crystal, symmetry, case, method, work function [eV], experiment
HfNiSi (hafnium nickel silicide), "Pnma, No. 62", "(210) slab, no spin", DFT-r2SCAN, 4.36, -
AgAsSe(100) slab, "Pnma, No. 62", -, r2SCAN+rVV10, 4.71, -
Ba3Pd2, R-3, (0001) surface, DFT-r2SCAN, 2.05, -
MgPd5Te, P4/mmm, (100) surface, DFT-PBEsol, 4.60, -
TiW7, P4/mmm, (111) surface, DFT-r2SCAN, 4.15, -
Rh3Ge2 (rhodium germanide), "P-3m1, No. 164", (01-12) slab, DFT-r2SCAN, 4.78, -
Pr2Ru3Ge5 (praseodymium ruthenium germanide), "P4/mnc, No. 128", (001) slab, DFT-r2SCAN, 3.88, -
Ni7AlP, Pmmm, "(115) surface, no spin", DFT (LDA), 5.30, -
La-Ni-Ga compound LaNiGa, "Pnma, No. 62", "(201) slab, no spin", DFT-r2SCAN, 3.25, -
Cs4Zr15C12O6(0001) slab, "P-3, No. 147", -, r2SCAN+rVV10, 1.91, -
Sc-Ta-W-Re compound Sc2Ta2W3Re2, "P-3m1, No. 164", (0001) slab, r2SCAN+rVV10, 3.47, -
TiNi4As2 (titanium nickel arsenide), "P42/mnm, No. 136", (101) slab, DFT-r2SCAN, 4.41, -
ZrTe2, P-3c1, (0001) surface, r2SCAN+rVV10, 5.02, -
BaZr5P6 (barium zirconium phosphide), "P-3m1, No. 164", (10-12) slab, DFT-r2SCAN, 3.96, -
Ta2S3, P63/mmc, (0001) surface, DFT-r2SCAN, 5.22, -
Ti3Ge2N2, P-3m1, (10-12) surface, DFT-r2SCAN, 3.44, -
AuHf3N2 (gold hafnium nitride), "P63/mmc, No. 194", (10-10) slab, DFT-r2SCAN, 3.52, -
Ti2GaGeC(001) slab, "P21/m, No. 11", -, DFT-r2SCAN, 4.69, -
TiAl3-type NbGa3(110) slab, -, -, DFT-r2SCAN, 4.01, -
Ce2Ta2C3 (cerium tantalum carbide), "C2/m, No. 12", (31-1) slab, DFT-r2SCAN, 2.78, -
Li-Ru-Al compound LiRuAl2, "Fm-3m, No. 225", (331) slab, DFT-PBEsol, 4.00, -
alpha-RhBi4(110) slab, -, -, r2SCAN+rVV10, 4.20, -
SnTe5 (tin telluride), "P2/m, No. 10", (11-1) slab, r2SCAN+rVV10, 4.89, -
A15 Nb3Ir(211) slab, -, -, DFT-r2SCAN, 4.00, -
Rh-Al compound RhAl, "Pnma, No. 62", (010) slab, DFT-r2SCAN, 4.20, -
La3Pd3O11 (lanthanum palladium oxide), "Pn-3, No. 201", (111) slab, DFT-r2SCAN, 5.35, -
Mo-Re-Al compound MoRe2Al, "Fm-3m, No. 225", (211) slab, DFT-r2SCAN, 4.58, -
Nb-Co compound Nb5Co, "Cmmm, No. 65", "(041) slab, no spin", DFT-r2SCAN, 3.63, -
AlB2-type TiB2, P6/mmm, (10-12) surface, DFT-r2SCAN, 4.06, TiB2 (P6/mmm): work function = 4.19 eV
Pb2ScHf6N6 (lead scandium hafnium nitride), "P-3m1, No. 164", (0001) slab, DFT-r2SCAN, 4.41, -
Cu2PtI3, Imm2, (010) surface, DFT-r2SCAN, 5.36, -
Co-Be-Al compound Co3Be2Al, "P-3m1, No. 164", "(01-12) slab, no spin", DFT-r2SCAN, 4.40, -